* Si(100)-2×1:H, with a single H on every dimer atom, reaction Si-H* + Ru(PhEt)(Et-chd) → Si-Ru(Et-chd)(PhEt·H)* (Ru(PhEt)(Et-chd) = (1-ethyl-1,4-cyclohexadiene)(ethylbenzene)ruthenium), 1.18 nm² surface unit cell: HSE06-D3(BJ)//r2SCAN+rVV10 (remark: not checked against measurements; the path runs on past a lower product) reaction energy from the separated reactants to the adsorbed products -0.12 eV
* surface reaction CH3CCH2_ads → CH2CCH2_ads + H_ads on single-crystal Cu(111): RPBE//rev-vdW-DF2 (remark: not checked against measurements) energy of reaction with all species adsorbed separately 0.62 eV
* hydroxylated monoclinic ZrO2(-111), with 4.5 bridging OH per nm², reaction Ru(tmm)(CO)3 → RuC7H6O3* (in which its C bonds to the surface's O; Ru(tmm)(CO)3 = tricarbonyl(trimethylenemethane)ruthenium), 1.33 nm² cell: r2SCAN+rVV10 (remark: not checked against measurements) energy of the adsorbed products relative to the separated reactants, with surface annealing -0.58 eV
* methyl-functionalized amorphous SiO2 (model of SiOCH) with 2.8 Si-CH3/nm² and 1.4 OH/nm², reaction O-[C3H9Si]* + Ru(acac)3 → O-Ru(acac)2* + [C3H9Si]acac (Ru(acac)3 = tris(acetylacetonato)ruthenium) at a full inhibitor layer of (dimethylamino)trimethylsilane (bound by SiMe3(NMe2) + H* → SiC3H9* + C2H7N; 0.7 per nm²), 1.45 nm² surface unit cell: optB88-vdW//r2SCAN+rVV10 (remark: not checked against measurements; one patch of a glass that a learned potential made; the slab may have a lower form) reaction energy from the separated reactants to the adsorbed products 0.64 eV, reaction energy to the fully separated products, referenced to the separated reactants 1.89 eV
* reaction MoCpN(CO)* → MoCp(CO)* + N* on Mo(110): RPBE//rev-vdW-DF2 (remark: this method puts whole depositions too far uphill; close to its periodic image, so may depend on the cell's size) energy of reaction with all species adsorbed separately 1.00 eV
* reaction Rh(C2H4)2(acac)* → Rh(CH3C(O)CHC(CH2)O)(C2H4)2* + H* on Rh(111) precovered with 23.5 B per nm², 1.57 nm² cell, acac: acetylacetonate: rev-vdW-DF2 (remark: this method puts whole depositions too far uphill; an adsorbed state may be short-lived; the surface itself rearranges; the layer rearranges into a lower form than its reference; the layer has a lower arrangement that the search missed; the search may have missed a lower arrangement of the layer) energy of reaction with all species adsorbed separately -2.13 eV
* surface reaction Si3H8* + Cl* → SiH3SiH2SiH2* + HCl* on the Si-terminated NiSi2(111) surface: rev-vdW-DF2 (remark: not checked against measurements) energy of reaction with all species adsorbed separately 0.67 eV
* breakdown of CHNC already adsorbed on nickel (111) into CH* and CN*: RPBE//rev-vdW-DF2 (remark: not checked against measurements) energy of reaction with all species adsorbed separately -0.67 eV
* breakup of surface-bound N2 into 2 adsorbed N on NbSi2(10-12) terminated by Si: RPBE//rev-vdW-DF2 (remark: not checked against measurements; the surface itself rearranges) energy of reaction with all species adsorbed separately -1.44 eV
* bare α-Al2O3(1-102), etch step HBr(g) → Br (on 1 Al) + H (on 1 O) (HBr splitting its H-Br bond, starting over Al and O), 1.22 nm² cell: rev-vdW-DF2//r2SCAN+rVV10 (remark: not checked against measurements) reaction energy from separated reactants to product -1.90 eV
* (2×1) Si0.5Ge0.5(100) with one hydrogen atom chemisorbed on each atom of the surface dimers, etch step (*Si)GeH3 → *SiH + GeH2(g) (GeH2 leaving; once the site has reacted with 2 H2), cleaving the 1.53 and 2.39 Å bonds of the Ge initially bound to H (1.53, 1.53, 1.54 Å) and Si (2.39 Å), 1.22 nm² slab cell: rev-vdW-DF2//r2SCAN+rVV10 (remark: r2SCAN+rVV10 missed its lab check on desorption; may include the relief of strain in an etched pit; one random arrangement of the alloy) ΔE for the reaction giving separated products 1.87 eV
* bare Si(001)-(2×1) surface, biaxial strain −3.0%, reaction Sb (second layer) + Si (top layer) → Sb (top layer) + Si (second layer) (direct exchange between the top two layers; the two bonded atoms swap places directly, with no adatom or vacancy to help), surface cell area 2.22 nm²: RPBE//r2SCAN+rVV10 (remark: not checked against measurements) reaction energy ΔE -1.26 eV
* bare TiN(100) surface, reaction aniline → C6H6N* + H* (by C-H scission, with the H going to the surface's N), 1.16 nm² surface unit cell: rev-vdW-DF2//r2SCAN+rVV10 (remark: not checked against measurements) reaction energy from the separated reactants to the adsorbed products 0.19 eV
* surface reaction Ir(CH2CHCH2)(CO)3(ads) + O(ads) → Ir(CH2CHCH2)(CO)2(ads) + CO2(ads) on Ir(111): r2SCAN+rVV10//rev-vdW-DF2 (remark: this method puts whole depositions too far uphill; a bond is so stretched that an adsorbate may be little more than its pieces; a ligand is bound by another atom than usual) energy of reaction with all species adsorbed separately 0.18 eV
* amorphous Si3N4 with surface densities of 4.3 NH2 and 4.3 NH per nm², reaction N-H* + Ru(acac)3 → N-Ru(acac)2* + Hacac (Ru(acac)3 = tris(acetylacetonato)ruthenium), 2.33 nm² surface unit cell: rev-vdW-DF2//r2SCAN+rVV10 (remark: not checked against measurements; its edge-sharing tetrahedra may be unusually reactive; one patch of a glass that a learned potential made; the slab has a lower form) reaction energy from the separated reactants to the adsorbed products 0.11 eV, reaction energy to the fully separated products, referenced to the separated reactants 0.79 eV, energy of the separated products relative to the separated reactants, with surface annealing -0.03 eV, desorption energy of the gaseous by-product 0.68 eV
* the reaction CH3C(CH3)C(CH3)CH3* → CH3C(CH2)C(CH3)CH3* + H* on Ru(0001): r2SCAN+rVV10//rev-vdW-DF2 (remark: not checked against measurements) energy of reaction with all species adsorbed separately -0.69 eV
* reaction Al(CH3CH(CH2)CH3)2* + Co(tmeda)Cl2* → Al(CH3CH(CH2)CH3)2Cl* + Co(tmeda)Cl* on Al/Co-terminated CoAl(110), tmeda: tetramethylethylenediamine: optB88-vdW//rev-vdW-DF2 (remark: this method puts whole depositions too far uphill) energy of reaction with all species adsorbed separately -0.64 eV
* Al(CH3CH(CH2)CH3)2* + RuCl2(CO)3* → Al(CH3CH(CH2)CH3)2Cl* + RuCl(CO)3* on the Al-terminated RuAl(100) surface: r2SCAN+rVV10//rev-vdW-DF2 (remark: this method puts whole depositions too far uphill) energy of reaction with all species adsorbed separately -1.31 eV
* the reaction NH3* + O* → NH2* + OH* on Ru/Si-terminated CsCl-type RuSi(110): rev-vdW-DF2 (remark: not checked against measurements) energy of reaction with all species adsorbed separately 0.51 eV
* alpha-AlF3 (01-12), 5-fold coordinated site, ligand transfer F* + Sn(acac)2 → acac* + SnF(acac), which hands acac to a top Al atom (originally bonded to 5 F), surface unit cell of 1.92 nm²: ωB97M-V//r2SCAN+rVV10 (remark: not checked against measurements) energy of the separated products relative to the separated reactants -1.50 eV, reaction energy from the separated reactants to the adsorbed products, before desorption -2.60 eV, product desorption energy 1.10 eV
* *SiH2CH3 → *CH3 + *SiH2 on the Si-terminated (112) facet of tetragonal-phase WSi2: r2SCAN+rVV10//rev-vdW-DF2 (remark: not checked against measurements) energy of reaction with all species adsorbed separately -0.57 eV
* reaction of adsorbed SiI with adsorbed H to give adsorbed HI and adsorbed Si on the (111) surface of NiSi terminated by both Ni and Si: rev-vdW-DF2 (remark: not checked against measurements) energy of reaction with all species adsorbed separately 1.52 eV
* a-MoO3 surface (4.1 OH nm⁻²) representing the native oxide of molybdenum, reaction O-H* + Hf(NMe2)4 → O-Hf(NMe2)3* + HNMe2 (Hf(NMe2)4 = tetrakis(dimethylamido)hafnium) at a full inhibitor layer of (dimethylamino)trimethylsilane (bound by SiMe3(NMe2) + H* → SiC3H9* + C2H7N; 2.7 per nm²), 1.46 nm² surface unit cell: optB88-vdW//r2SCAN+rVV10 (remark: not checked against measurements; a surface atom is drawn up, over an unknown barrier; may be too low, as electrons probably enter the slab's coarsely sampled conduction band; one patch of a glass that a learned potential made) reaction energy from the separated reactants to the adsorbed products -1.88 eV, reaction energy to the fully separated products, referenced to the separated reactants -1.00 eV
* the reaction Ta((CH3)3CN)(N(CH3)2)3* + H* → Ta((CH3)3CN)(N(CH3)2)2* + HN(CH3)2* on Si-terminated TaSi2(10-12): optB88-vdW//rev-vdW-DF2 (remark: this method puts whole depositions too far uphill) energy of reaction with all species adsorbed separately -0.96 eV
* the reaction Mo((CH3)3CN)2* → Mo(CH3C(CH2)(CH3)N)((CH3)3CN)* + H* on Si-terminated tetragonal MoSi2(112): r2SCAN+rVV10//rev-vdW-DF2 (remark: this method puts whole depositions too far uphill) energy of reaction with all species adsorbed separately -0.45 eV
* dissociation of adsorbed OSiO into adsorbed SiO and an adsorbed O atom on Al-terminated γ-TiAl(110): rev-vdW-DF2 (remark: not checked against measurements) energy of reaction with all species adsorbed separately -0.40 eV
* reaction Ti(CH3CH(CH3)O)2* → Ti(CH3CH(CH3)O)(CH3C(CH3)O)* + H* on Al-terminated Al3Ti(110): r2SCAN+rVV10//rev-vdW-DF2 (remark: this method puts whole depositions too far uphill; may include the slab's own magnetism; the program warned about an electronic state) energy of reaction with all species adsorbed separately 0.74 eV
* *CH3CHCH2 → *CH3CHCH + *H on the Co/Si-terminated CoSi(100) facet: r2SCAN+rVV10//rev-vdW-DF2 (remark: not checked against measurements; the slab's lower magnetic state isn't used) energy of reaction with all species adsorbed separately 0.06 eV
* the reaction W(CH3)2* + O* → W(CH2)(CH3)* + OH* on W(110): rev-vdW-DF2 (remark: this method puts whole depositions too far uphill) energy of reaction with all species adsorbed separately 1.09 eV
* reaction Co(Me-amd)* + O* → Co(CH3NC(CH3)NCH2)* + OH* on Co(0001), Me-amd: N,N'-dimethylacetamidinate: RPBE//rev-vdW-DF2 (remark: this method puts whole depositions too far uphill) energy of reaction with all species adsorbed separately -0.17 eV
* borophosphosilicate glass with three B and two P to 14 Si (modelled as Si28B6P4O75), reaction P-O + NH3 → P-NH2 + H-O of one molecule with one P-O bond, lowest found in a search over such bonds: r2SCAN+rVV10 (remark: this method missed its lab check on reaction energies; the glass is a bond-switching model) reaction energy relative to the gas-phase molecule and the pristine glass (negative = exothermic) -0.69 eV
* cleavage of oxygen from surface-bound HCHO, with CH2 and O both staying adsorbed, on CoSi2(111) terminated by silicon: rev-vdW-DF2 (remark: not checked against measurements) energy of reaction with all species adsorbed separately -0.45 eV